Calculated properties

Compound	System	Method	Remark	(+2/+1) charge transition level above the VBM of 4H-SiC [eV]
C vacancy with added 4 H near the interface of nitrided SiO2 on the polar faces of 4H-SiC	3.8 Å into the 4H-SiC from interface 1, the Si face, (0001), of 4H-SiC against nitrided SiO2	HSE06 hybrid DFT	one site in one model; a metastable level; this method missed its lab check	1.55